First-principles data

We ran HISS on ordered CdS0.25Te0.625Se0.125 (P1) and found that its volume is 31.3 Å3/atom.
When PbSi3C3Sn (Pm) (-1% biaxial strain in the (001) plane) is calculated with HSE, the volume is 15.3 Å3/atom.
We ran HSEsol on ordered Mg0.25Cd0.75Te0.25S0.75 (Cm) and found that its volume is 26.1 Å3/atom.
When Ga4SnSb2Te (I-42m) is calculated with r2SCAN+rVV10+SOC, the volume is 29.0 Å3/atom.
When Au2Ga2ScY (P-3m1) is calculated with r²SCAN, the volume is 19.6 Å3/atom.
When HfO8Si2Sn (C2/m) is calculated with PET-OMAD-S (machine-learned potential), the volume is 10.0 Å3/atom.
We ran N12 on BC4CuN4 (P-43m) and found that its volume is 15.5 Å3/atom.
We ran PET-OMat-S (machine-learned potential) on OsSeTe (Pmn21) and found that its volume is 21.3 Å3/atom.
We ran LDA on ordered Cd0.2Hg0.8Se0.4Te0.6 (R3m) and found that its volume is 31.5 Å3/atom.
We ran r²SCAN on AuInTe2 (I-42d) and found that its volume is 33.4 Å3/atom.
We ran GGA-PBEsol on F7LuRbY (Amm2) and found that its volume is 16.7 Å3/atom.
When Ir2Ni (P-3m1) (+1% [11-20] uniaxial strain) is calculated with r²SCAN, the volume is 13.2 Å3/atom.
When Ta3Ir2NiZnAl2 (Amm2) is calculated with HSE, the volume is 15.0 Å3/atom.
When AgAuIn3Sn (Pmm2) (at 3 GPa) is calculated with GAM, the volume is 25.7 Å3/atom.
We ran GGA-PBEsol on Au2Nb3V (P1) and found that its volume is 16.7 Å3/atom.
We ran GGA-PBEsol on CuRhSnZr (F-43m) and found that its volume is 16.4 Å3/atom.